DFT results

* LaIn0.75Lu0.25O3/SrZrO3 heterostructure grown on LaIn0.75Lu0.25O3(001): a dielectric-dependent hybrid + SOC VBO (LaIn0.75Lu0.25O3 − SrZrO3) 0.726 eV, calculated Eg(LaIn0.75Lu0.25O3) 5.146 eV, calculated Eg(SrZrO3) 5.907 eV
* BePd/GaN(10-10): r2SCAN meta-GGA interfacial energy γ 1.48 J m⁻²